NbCo3 (space group #186)
functional: revTPSS
formation energy: -0.1 eV/atom
experiment: NbCo3 (phase not stated): formation enthalpy = -14.1 kcal/mol, or -0.153 eV/atom (298 K)